[HSE06 + spin-orbit coupling] MgHg₃Se₄ (I-42m, tetragonal), electrons as charge carriers: Seebeck coefficient at 600 K (doping 1e+18 per cm³) = -261 μV/K, Seebeck coefficient at 600 K (doping 1e+19 per cm³) = -106 μV/K
[PBEsol on HSE06 bands + spin-orbit coupling] wurtzite cadmium selenide, electrons as charge carriers: highest phonon energy = 25 meV